## monoclinic WSb2O6 (space group P2_1/c)
r2SCAN, of the electrons alone, at long wavelengths results
birefringence: 0.203
n: 2.327
experiment: WSb2O6 (tungstibite, P21212): refractive index = 2.58 (single crystal, at 589 nm, greatest principal value)